With HSE06 hybrid DFT, we obtain for ReCsBr₄ (Pbca) a sizes of the largest moments within atomic spheres (Re) of 0.78 μB.
Calculations on Sr₂SiS₈O₂₈ (P2₁/c) with r2SCAN meta-GGA yield a gap slope with pressure of 68.6 meV/GPa, a calculated gap slope with log volume of -1.60 eV, a calculated least direct gap slope with log volume of -1.60 eV and a hydrostatic bulk modulus of 23.3 GPa.
Calculations on VIn₂Cl₅ (Imm2) with r²SCAN+U+rVV10 yield a net moment of 0.25 μB per atom.
With r2SCAN meta-GGA, we obtain for O-phase AlNbTi₂ a resistivity times mean free path along worst axis of 22.0 ×10⁻¹⁶ Ω m².
Calculations on Pt₃Sr₂Ba₂ (C2/m) with r2SCAN meta-GGA yield a mean interband ε2 from 800 to 2500 nm of 21.
With r²SCAN+rVV10, we obtain for Ga₂BaSiSe₆ (P1) an elastic constant (C44) of 21.0 GPa, an elastic constant (C55) of 9.1 GPa, an elastic constant (C66) of 18.5 GPa, an elastic constant (C14) of 5.3 GPa, an elastic constant (C15) of -0.9 GPa and an elastic constant (C16) of 4.7 GPa.
In experiments on AgInTe2 (I-42d), the formation enthalpy is -0.3187 eV/atom. With r²SCAN+rVV10, we obtain for AgInTe2 (R3m) an energy of formation of -0.26 eV per atom.
Calculations on Cs₃Br₂F (Cmcm) with r²SCAN+rVV10 yield an electrons per atom (filled shells, Cs 5p) of 6.0, a band centre from the valence band top (filled shells, Cs 5p) of -6.65 eV, an electrons per atom (filled shells, Br 4p) of 5.8, a band centre from the valence band top (filled shells, Br 4p) of -0.69 eV, an electrons per atom (filled shells, F 2p) of 5.9 and a band centre from the valence band top (filled shells, F 2p) of -1.53 eV.
Calculations on Ca2ZnIn8 (P4/mmm) with r2SCAN meta-GGA yield a plasma frequency of 5.73 eV, a rms Fermi velocity of 8.77 ×10⁵ m/s, a resistivity times mean free path of 14.0 ×10⁻¹⁶ Ω m², a lowest plasma frequency of 5.41 eV, a highest plasma frequency of 5.88 eV and a resistivity times mean free path along best axis of 13.8 ×10⁻¹⁶ Ω m².
With r2SCAN meta-GGA, we obtain for pentabismuth heptaoxide nitrate (P2₁/c) a field gradient Vzz (N) of 0.36 ×10²¹ V/m², a field gradient's asymmetry (N) of 0.04, a quadrupole coupling size (N) of 0.177 MHz and a highest NQR line (N) of 0.135 MHz.
Calculations on Ti3CuZn2 (P4/mmm) with r2SCAN meta-GGA yield a net moment of 0.00 μB per atom.
Calculations on Bi₆MgO₂₀P₄ (P-1) with r²SCAN shifted to the HSE06 gap + SOC yield a refractive index at long wavelengths of 2.06, an electronic permittivity of 4.24, a refractive index at 589 nm of 2.12, a birefringence at long wavelengths of 0.056, a birefringence at 589 nm of 0.063 and a Abbe number of 25.